Simulation summary

- silicon–hydrogen bond cleavage by the OH⁻ ion in water for silicon modeled as a Si(SiH3)2(OH)-H cluster, 3 further explicit waters, etchant at 1 mol/L, associative path: LC-ωPBE-D3(BJ)/SMD//B3LYP-D4 (remark: this method missed its lab check) Gibbs free energy of the first intermediate (adduct) relative to the separated reactants at 25 °C 19.4 kJ mol⁻¹, ΔG of the second intermediate vs. separated reactants (bond broken, new group bound to the center, 25 °C) 35.6 kJ mol⁻¹
- oxidative attack of H2O2 on the Ge–S bond of the GeH2(OH)–SGeH3 cluster model of GeS2 in water, 3 further explicit waters, etchant at 1 mol/L, multistep oxidation: ωB97M-V/SMD//B3LYP-D4 (remark: this method missed its lab check) Gibbs energy of the first intermediate relative to the separated reactants (with the bond whole after the oxidant has split, 25 °C) -50.7 kJ/mol, TS2 free energy vs. free reactants (2 H transfers, 25 °C) -45.1 kJ mol⁻¹